Al1 As4 Ca3 Ga1 in C2, No. 5 | PET-OMat-S (machine-learned potential) | ΔEf -0.90 eV atom⁻¹